DFT results

r²SCAN+rVV10 run on Rh(111) (clean surface), surface Rh atom (bonded to 9 Rh, and to Br of the adsorbate; 0.1 Å above the adsorbate-free surface's top heavy atom; one of 3 alike) beside intact adsorbed SiBr4, coverage 1.01 × 10¹⁴ cm⁻² (remark: at best metastable, as a reacted form is lower) finished: shortest Rh–Rh bond length = 2.67 Å, longest Rh–Rh bond length = 2.73 Å, surface–adsorbate Rh–Br bond length = 2.64 Å